La4Bi3 (I-43d): theory against experiment

Band gap. Measurements give 0 eV (anti-Th3P4 type, a metal, no gap). Calculations give 0.00 eV with DFT (r2SCAN), 0.00 eV with vdW-DF-cx, 0.00 eV with DFT-PBEsol, 0.00 eV with vdW-DF-C09, 0.00 eV with DFT (LDA) and 0.00 eV with r2SCAN+rVV10.